According to r²SCAN+D4, Fr3SbTe3 in R3m (anion: Te) has a hydrolysis energy (forming H2Te) of 0.84 eV per H₂O. According to r²SCAN+rVV10, YSc2Ge6SbTe12 in C2/m (anion: Te) has a hydrolysis energy (forming H2Te) of -0.72 eV per H₂O. According to r²SCAN+D4, 1T-TiTe2 in P-3m1 (anion: Te) has a hydrolysis energy (forming H2Te) of -0.48 eV per H₂O.